Within harmonic transition-state theory on RPBE//rev-vdW-DF2, the reaction MoCp(CO)2* → MoCp(CO)* + CO* on Mo(110) is found to have a log10 of the rate constant of the forward reaction in s⁻¹ at 200 °C of 2.6, a log10 of the rate constant of the forward reaction in s⁻¹ at 300 °C of 4.5 and a log10 of the rate constant of the forward reaction in s⁻¹ at 400 °C of 5.9.
Within harmonic transition-state theory on optB88-vdW//rev-vdW-DF2, the elementary step CH$_{3}$CH(CH$_{3}$)CH$_{3}$* + * → CH$_{3}$C(CH$_{3}$)CH$_{3}$* + H* on Ru(10-11) (remark: the same calculation in rev-vdW-DF2 missed its lab check on barriers) is found to have a log10 of the rate constant of the forward reaction in s⁻¹ at 200 °C of 5.4, a log10 of the rate constant of the forward reaction in s⁻¹ at 300 °C of 6.6, a log10 of the rate constant of the forward reaction in s⁻¹ at 400 °C of 7.4, a log10 k$_{b}$ (s⁻¹ per site, unit coverages) at 300 °C of 6.8 and a log10 of the fraction of gas-phase collisions with the surface that lead to reaction at 300 °C of -3.2.